Simulation summary

HSE06 gives N on Se's site in 2H-WSe2 (P63/mmc) (2H polytype, at the measured lattice, charge -1, C3v symmetry) a mean distance from N to 3 W neighbours (for the defect's N) of 2.008 Å.